Simulation summary

At the PBE0-D3(BJ)/SMD//B3LYP-D4 with 12 explicit outer waters level, the aqueous equilibrium [Ru(C2H8N2)2(H2O)2]³⁺ + C2H8N2 ⇌ [Ru(C2H8N2)3]³⁺ + 2 H2O (ligand, in any protonation state: ethylenediamine) (remark: the same calculation in ωB97M-V/SMD missed its lab check; the method's mean absolute error on like measurements is 3.3 log units; a structure keeps a stray imaginary mode) shows a log₁₀ K_bind (25 °C) of 16.3. At the RPBE//r2SCAN+rVV10 level, the reaction SnH2* → Sn* + H2(g) (elimination from an adsorbed fragment; the group's H leaves with one of its own H atoms) bridging the two atoms of one dimer (Si and Si) on otherwise H-terminated Si(001)-(2×1) (surface supercell of 2.36 nm²) (remark: not checked against measurements) shows a reaction energy ΔE_r to the isolated products of -0.01 eV. At the r2SCAN+rVV10//rev-vdW-DF2 level, the reaction HCOOH* → HCO* + OH* on Mo(110) precovered with 2.3 (Cp) per nm² (1.75 nm² cell) (remark: the same calculation in rev-vdW-DF2 missed its lab check on clean surfaces' barriers; any barrier to entering the layer is left out) shows an apparent activation energy relative to the gas-phase reactant of -1.70 eV. According to rev-vdW-DF2//r2SCAN+rVV10, RuCp2 adsorbed on fluorinated α-Al2O3(1-102), with 8.2 terminal F and 8.2 bridging F per nm² (coverage 0.82 per nm², intact) (remark: not checked against measurements; the clean slab may have lower forms; the surface is metastable, as it has a lower form; a bond of the surface opens) has an adsorption energy, negative when adsorption is favourable of -2.21 eV. According to r2SCAN+rVV10, layered hexagonal (held flat) ZnO with Cd on 8.33% of the cation sites (clamped to the wurtzite phase's (0001) plane at 0% biaxial strain, one quasi-random Zn44Cd4O48 cell) (remark: not checked against measurements) has an energy referenced to the wurtzite film of 242.2 meV per formula unit. According to a mean-field microkinetic model on RPBE//rev-vdW-DF2 (worse than guessing on published processes), the thermal ALD process Co(iPr-amd)2 → SiH3CH3 for CoSi on CoSi(100) with mixed Co/Si termination (doses: 10 Pa for 2 s then 100 Pa for 10 s, with 5 s purges, iPr-amd: N,N'-diisopropylacetamidinate) (remark: this model missed its lab check; growth from the precursor alone may be false; the precursor already loosens a ligand as it lands; the model has no sink for the precursor's carbon, so any that stays limits growth; the precursor may be bound too weakly, as this method favours another spin; no growth of CoSi; that may be false, as this functional puts deposition too far uphill) has a net number of Co atoms deposited per unit area per cycle at 100 °C of 0.00 atoms/nm², a net number of Si atoms deposited per unit area per cycle at 100 °C of 0.00 atoms/nm², a net number of Co atoms deposited per unit area per cycle at 200 °C of 0.00 atoms/nm², a net number of Si atoms deposited per unit area per cycle at 200 °C of 0.00 atoms/nm², a net number of Co atoms deposited per unit area per cycle at 300 °C of 0.00 atoms/nm² and a net number of Si atoms deposited per unit area per cycle at 300 °C of 0.00 atoms/nm². At the HSE06 ΔSCF on r2SCAN geometries level, an In atom (with a share of the trapped electrons; neighbours O at 2.08, 2.14, 2.31 and 2.39 Å; nearest metal Zn at 2.51 Å; 3.5 Å from the defect) at interstitial H (charge -1; as a hydroxyl; nearest metals Zn at 2.5 Å, In at 2.6 Å, In at 2.8 Å, Zn at 2.8 Å and In at 3.5 Å) in amorphous In-Zn-O with In:Zn = 1:1 (remark: not checked against measurements; a learned potential made the glass; it may ionize in a larger cell; metals trap two of the electrons, and in HSE06 such forms are almost never as stable as charge +1; includes a lasting rearrangement of the glass; without the cell's charged background, about 0.2 eV higher per unit of positive charge) shows an In 3d core-level binding energy shift relative to the In average in the defect-free film of -0.50 eV. At the HSE06 on r2SCAN geometries level, an O atom (bonded to 4 Zn; 3.57 Å from the defect) at an O vacancy holding one H (charge -1; as H on metal; the missing O was bonded to 4 Zn; nearest metals Zn at 1.7 Å, Zn at 1.8 Å, Zn at 1.9 Å, Zn at 2.1 Å and Zn at 3.2 Å) in amorphous In-Zn-O with In:Zn = 1:5 (remark: such values missed their lab check; a learned potential made the glass; it may ionize in a larger cell; metals trap two of the electrons, and in HSE06 such forms are almost never as stable as charge +1) shows a NQCC C_Q for ¹⁷O of -1.68 MHz.